Computed values

Task: estimate the LAK result for SnSiO4 (Cc) (+2.4% uniaxial strain along [010]).
Answer: computed Eg (direct) 3.833 eV